Simulation summary

- La4ZnSi3 (#25): r2SCAN atomic volume 26.5 Å3/atom
- CuCoS2 (P21/m): r2SCAN average net Bader charge per Cu atom 0.40 e, average net Bader charge per Co atom 0.82 e, average net Bader charge per S atom -0.61 e
- Li4Cr3Sn2V3O16 (P1): r2SCAN+U ΔE_f -2.34 eV/atom
- Mg8NiIn2 (#71): r2SCAN width of the photon-energy range with hyperbolic dispersion 0.00 eV, avg. Im ε_inter for λ from 800 to 2500 nm 36
- Ca2GaSbP (#11): r2SCAN+rVV10 interband ε_2 at 3 eV 9.9, interband ε_2 at 5 eV 8.9
- EuHg (#221): r2SCAN electronic DOS at the Fermi energy 0.69 per eV per atom
- C4H22Cl3O10Pr (#2): HSE06 (remark: 4f levels left out) calculated bandgap 6.71 eV
- Sr2Cu (C2/m): r2SCAN+rVV10 incompressibility 17 GPa
- La2Pt4AgGe3 (P-4m2): r2SCAN L* (CIELAB colour) 73, a* 3, colour coordinate b* 1, C* 3
- ZnB2C8N8 (#164): r2SCAN+rVV10 shifted to the HSE06 gap optical absorption edge at 1 μm⁻¹ (direct transitions only) 7.68 eV, calculated onset–gap separation (E_onset − E_gap) 0.36 eV, optical absorption edge at 10 μm⁻¹ (direct transitions only) 7.84 eV, coefficient of direct absorption for 589 nm light 0.00 per μm, maximum theoretical PV efficiency for a 0.5-micrometer-thick absorber (direct absorption only) 0.0 %
- Pb2PtO4 (#55): r2SCAN incompressibility 52 GPa
- Rb2PmBiS4 (P2/m): r2SCAN+rVV10 shifted to the HSE06 gap refractive index at 589 nm nearly normal to the ab plane 2.44, refractive index at 589 nm in a direction 4° from the a axis 2.68, n (E ∥ b, λ = 589 nm) 2.70
- GaTi4N2S (#187): r2SCAN unscreened free-carrier plasma energy ħω_p 3.78 eV, minimum Drude plasma frequency over polarization directions 2.48 eV, lowest plasmon energy 16.42 eV, negative of the ratio of the real to the imaginary part of the permittivity at 633 nm 0.02, opaque-surface solar absorptance α_sol 43 %, visible light transmission (VLT) through a 10 nm film 24 %
- RbWSbO6 (#46): r2SCAN mean Rb Bader volume 28.8 Å^3, mean W Bader volume 8.7 Å^3, mean Sb Bader volume 8.7 Å^3, mean O Bader volume 14.9 Å^3
- BiAs3 (#166): r2SCAN+rVV10 calculated bandgap 0.00 eV
- Ti2Au6Al (#136): r2SCAN calculated bandgap 0.00 eV
- CaMgAgAu (F-43m): r2SCAN incompressibility 60 GPa
- MnPaReO6 (#163): r2SCAN+U electron effective mass in the ab plane 6.3 mₑ, electron effective mass along c 11 mₑ
- Y2IrTe (#160): r2SCAN+rVV10 average net Bader charge per Y atom 1.73 e, average net Bader charge per Ir atom -2.16 e, average net Bader charge per Te atom -1.30 e
- MnNi2AuN (P4/mmm): r2SCAN electronic DOS at the Fermi energy 0.42 per eV per atom
- MgHf2Ru5B2 (#127): r2SCAN volume-specific absorption cross-section σ_abs/V of a small sphere in H₂O (400–700 nm) 12 μm²/μm³, volume-specific absorption cross-section σ_abs/V of a small sphere in H₂O (700–1350 nm) 6.7 μm²/μm³
- Hf4In2CN (#164): r2SCAN interband ε_2 at 3 eV 13, interband ε_2 at 5 eV 8.5
- V2Fe21B6 (#225): r2SCAN net magnetization 1.58 Bohr magnetons per atom
- Y4MgGa12 (#229): r2SCAN interband ε_2 at 0.5 eV 119, interband ε_2 at 0.75 eV 64, interband ε_2 at 1 eV 51, interband ε_2 at 1.25 eV 50, interband ε_2 at 1.5 eV 37, interband ε_2 at 2 eV 34